Compound; Symmetry; Theory; Result
Rb3BO3; P63/m; PBE; "density 2.70 g/cm³; decomposition energy (negative if stable) -97 meV per atom; energy of cohesion 4.42 eV/atom"
Nd(OH)3·H2O; P21/m; r2SCAN; "density 3.88 g/cm³; decomposition energy (negative if stable) 42 meV per atom"
V8Be3MgO24; P1; r2SCAN; "density 1.73 g/cm³; decomposition energy (negative if stable) 20 meV per atom; energy of cohesion 5.86 eV/atom"
FeLu6Sb2; P-62m; r2SCAN; "density 9.93 g/cm³; decomposition energy (negative if stable) -19 meV per atom; energy of cohesion 4.55 eV/atom; density of states at the Fermi level 0.56 per eV per atom"